When the recoil ejection of Cl from the surface of α-quartz SiO2(0001) with 9.7 geminal silanols per nm² after addition of 4.2 HCl per nm² (kick along the outward normal to the Cl atom, which has no covalent bonds to the surface and lies 1.03 Å below the highest atom, 1.44 nm² cell at 0 K) is calculated with r²SCAN molecular dynamics (remark: not checked against measurements; it's an ion on the surface but leaves neutral, so this includes moving an electron; may be off, as the trajectory didn't conserve energy well; from the kinematics of one elastic head-on hit from behind, so not a sputtering threshold), the He ion energy at which the maximum energy transfer equals the threshold recoil energy is 5.60 eV, the Ne ion energy at which the maximum energy transfer equals the threshold recoil energy is 2.21 eV, the Ar ion energy at which the maximum energy transfer equals the threshold recoil energy is 2.05 eV, the Kr ion energy at which the maximum energy transfer equals the threshold recoil energy is 2.45 eV, the Xe ion energy at which the maximum energy transfer equals the threshold recoil energy is 3.05 eV and the threshold electron energy for knock-on ejection is 32.0 keV.